FeB2(100) slab (space group Pnma, #62), spin-restricted by r²SCAN → specific surface energy 2.85 J m-2